Calculated properties

Within hybrid DFT (HSE06), three-coordinate B bonded to three Ge atoms in place of a dangling-bond Ge near the HfO2/Ge(001) boundary (interface 2 (lower Ge(001) face in contact with HfO2), 0.6 Å into the Ge) (remark: one site in one model; one charge is only metastable; this method missed its lab check) is found to have a transition level above valence band of Ge (-1/-2) of 1.21 eV.
a Ge vacancy defect near the (001) Ge/GeO2 interface (0.9 Å into the Ge from interface 1, at a site bonded to 2 Ge + 2 O) was studied in HISS (remark: one site in one model; a metastable level in HSE06; includes a wider rearrangement of the stack; the carrier is trapped on other atoms nearby; not converged with the cell's size; the same calculation in HSE06 missed its lab check), where its transition level above valence band of Ge (-1/-2) equals 0.61 eV.
interstitial H near the Ge(001)/Al2O3 interface (0.3 Å into the Ge from interface 2, the lower (001) face of Ge against Al2O3, bonded to 1 O at charge +1, bonded to 1 O at charge -1) was studied in HISS (remark: one site in one model; one charge is only metastable; its rebonding leaves an atom further out short of a bond; the same calculation in HSE06 missed its lab check), where its transition level above valence band of Ge (+1/0) equals 2.54 eV.